Computed values

Task: estimate the r2SCAN+rVV10 result for atomic N adsorbed on Mo(110), with half a layer of O in threefold hollows (2×1) (surface concentration 0.89E14 cm-2).
Answer: net QTAIM charge of the adsorbate -1.34 e, work function shift upon adsorption 0.08 eV and magnitude of the net Hirshfeld spin moment on the adsorbate 0.00 μB

Task: estimate the rev-vdW-DF2 result for Ru(EtCp)2 adsorbed on Ru(0001) precovered with 3.8 NH per nm² (slab area 1.59 × 10⁻¹⁴ cm² per cell).
Answer: net atoms-in-molecules (AIM) charge of the adsorbate -0.07 e, adsorbate-induced work function change -0.70 eV and highest harmonic vibrational frequency of the adsorbate 3164 cm^-1

Task: estimate the r2SCAN+rVV10 result for tricarbonyl(2,3-dimethylbutadiene)ruthenium adsorbed on amorphous SiO2 with 2.1 OSiMe3 and 2.1 OH per nm² (molecularly adsorbed at 0.69 per nm²) (remark: one small patch, and a learned potential made the glass; the surface is metastable, as it has a lower form).
Answer: net QTAIM charge of the adsorbate -0.01 e and change in vacuum level on adsorption -0.13 eV

Task: estimate the rev-vdW-DF2 result for cyclo[CCH(O)CHCHCHCH]* on Rh(211).
Answer: net atoms-in-molecules (AIM) charge of the adsorbate -0.73 e, ΔWF on adsorption, 1.07 nm² per adsorbate -0.67 eV and highest harmonic vibrational frequency of the adsorbate 3061 cm^-1